Crystal & Symmetry & Functional & Density of states N(E) averaged over approximately EF ± 0.2 eV [states/eV per atom] & Average band velocity magnitude at EF [10⁵ m/s] \\
\hline
rock-salt InN & Fm-3m & GAM & 0.152 & 2.627 \\